Computed values

formula; space group; case; functional; remark; ionization potential [eV]; lab value
MgCdZn2O4; P3m1; (11-20) surface, 8.3 Å film; PBEsol; -; 5.86; -
BrCrS; #59; two-dimensional crystal, 2L; rev-vdW-DF2; -; 5.88; -
Al3As2P(010); #9; 6.0 Å thick film; HSE06@PBE; -; 5.76; -
zincblende Si0.5Sn0.5(110); -; H-terminated 10.6 Å slab; HSE06@PBE; -; 4.80; -
H3LiMg(11-20); #161; 7.4 Å thick film; r²SCAN; -; 5.65; -
AlAs3GaIn(010); #44; 4.2 Å thick film; HSE06@PBE; -; 5.61; -
ordered Sc0.6In0.4N(110); #139; 9.1 Å thick film; PBEsol; -; 4.20; -
Al2As4In3Sb(010); #8; 6.4 Å thick film; PBEsol; -; 5.06; -
S2Ti; #194; two-dimensional crystal, 3L; rVV10; -; 6.37; -
CsI3(001); #62; 10.1 Å thick film; r²SCAN; -; 6.17; -
GdFeO3-type BaS3Zr(100); -; 10.6 Å thick film; r²SCAN; -; 6.00; -
HfSSe; #156; two-dimensional crystal, 1 monolayer; rSCAN; doubtful; 6.06; -
CsCl-type CsH(110); -; 21.8 Å thick film; HSE06; -; 3.48; -
moganite (O2Si); -; (001) face, 13.7 Å thick film; r²SCAN; -; 7.03; O2Si (amorphous): ionisation energy 9.4 eV
ordered Sc0.5In0.5N; -; (110)-oriented film, ~9 Å thick ({100} of the parent cubic lattice); LDA; -; 4.16; -
aragonite-type BLaO3(010); -; 10.2 Å thick film; PBEsol; -; 6.35; -